Crystal & Case & Theory & Remark & Energetically favored charge state with E$_F$ at the VBM of germanium [e] & Stable charge state at the Ge CBM [e] \\
\hline
O interstitial near the HfO$_2$–Ge(001) interface & 5.9 Å into the amorphous HfO2 from interface 1, the upper (001) face of Ge against HfO2, bonded to 3 Hf + 1 O at charge 0, bonded to 3 Hf at charge -2 & HISS & one site in one model; shallow levels aren't counted; includes a wider rearrangement of the stack; the defect moves or rebonds away from this site; its depth differs with its charge & 0.00 & -2 \\
H interstitial near the GeO$_2$–Ge(111) interface & 1.2 Å into the amorphous GeO2 from interface 1, bonded to 1 O at charge +1, bonded to 1 O at charge -1 & TASK & one site in one model; shallow levels aren't counted; the H stays a proton, with its electrons on the stack's own atoms & 1 & -1 \\
V_Ge near the pseudomorphic Ge/Si(001) interface & 2.2 Å into the Ge from interface 1, at a site bonded to 4 Ge & HSE06 & one site in one model; shallow levels aren't counted & 0.00 & -2 \\
O interstitial near the Al$_2$O$_3$–Ge(001) interface & 0.5 Å into the Ge from interface 2, the lower (001) face of Ge against Al2O3, bonded to 3 Ge at charge 0, bonded to 1 Al + 2 Ge at charge -2 & TASK & one site in one model; shallow levels aren't counted; includes a wider rearrangement of the stack; the defect moves or rebonds away from this site & 0.00 & -1 \\